Task: estimate the MP2 (PySCF) result for CF2 inserting at F2Si in an F-capped Si2O2 ring.
Answer: barrier 0.017 eV and reaction energy -1.849 eV

Task: estimate the CCSD(T) at the basis limit result for CF<sub>2</sub> elimination from H<sub>2</sub>FSi–CF<sub>3</sub>.
Answer: barrier 1.287 eV and reaction energy 0.486 eV

Task: estimate the OrbMol (a learned potential, on PBE0 structures) result for the F<sub>3</sub>Si-OH + HF + H<sub>2</sub>O reaction.
Answer: barrier -0.0080 eV and reaction energy -0.296 eV

Q: What does OrbMol (a learned potential, on PBE0 structures) give for F<sub>3</sub>Si–OH + HF?
A: The barrier is 0.809 eV and the reaction energy is -0.296 eV.

Task: estimate the CCSD(T) at the basis limit result for the reaction of HF with H2Si in an H-capped Si4O4 ring.
Answer: barrier 0.832 eV and reaction energy -0.374 eV

Q: What does CCSD(T) at the basis limit give for the reaction F<sub>3</sub>Si–OH + HF + HF → products?
A: The barrier is 0.120 eV and the reaction energy is -0.317 eV.

Task: estimate the ωB97M-V (PySCF) result for C<sub>2</sub>F<sub>4</sub> elimination from (H<sub>3</sub>C)<sub>3</sub>Si–CF<sub>2</sub>CF<sub>3</sub>.
Answer: barrier 2.460 eV and reaction energy 0.260 eV

Task: estimate the CCSD(T) at the basis limit result for the reaction HF<sub>2</sub>Si–OSiF<sub>3</sub> + HF + HF → products.
Answer: barrier 0.423 eV and reaction energy -0.176 eV

Q: What does MP2 (PySCF) give for CF<sub>2</sub> elimination from F(H<sub>3</sub>SiO)<sub>2</sub>Si–CF<sub>3</sub>?
A: The barrier is 1.370 eV and the reaction energy is 0.655 eV.

Q: What does MP2 (Psi4) give for CF<sub>3</sub>COF elimination from (H<sub>3</sub>C)<sub>3</sub>Si–OCF<sub>2</sub>CF<sub>3</sub>?
A: The barrier is 1.556 eV and the reaction energy is 0.027 eV.

Q: What does CCSD(T) at the basis limit give for HCOF leaving F3Si-OCHF2?
A: The barrier is 1.219 eV and the reaction energy is -0.326 eV.

Task: estimate the CCSD(T) at the basis limit result for CH<sub>2</sub>O elimination from F<sub>3</sub>Si–OCH<sub>2</sub>F.
Answer: barrier 1.365 eV and reaction energy -0.007 eV

Task: estimate the MP2 (Psi4) result for C<sub>2</sub>F<sub>4</sub> elimination from H<sub>2</sub>FSi–CF<sub>2</sub>CF<sub>3</sub>.
Answer: barrier 2.060 eV and reaction energy -0.012 eV

Task: estimate the ωB97M-V (Psi4) result for COF<sub>2</sub> elimination from H<sub>2</sub>(H<sub>3</sub>SiO)Si–OCF<sub>3</sub>.
Answer: barrier 1.373 eV and reaction energy 0.002 eV

Q: What does OrbMol (a learned potential, on PBE0 structures) give for C<sub>2</sub>H<sub>4</sub> elimination from H<sub>3</sub>Si–CH<sub>2</sub>CH<sub>2</sub>F?
A: The barrier is 1.445 eV and the reaction energy is -0.704 eV.

Q: What does ωB97M-V (PySCF, def2-TZVPD, basis: jun-cc-pV(Q+d)Z) give for COF<sub>2</sub> elimination from H<sub>2</sub>(H<sub>3</sub>C)Si–OCF<sub>3</sub>?
A: The barrier is 1.370 eV and the reaction energy is -0.024 eV.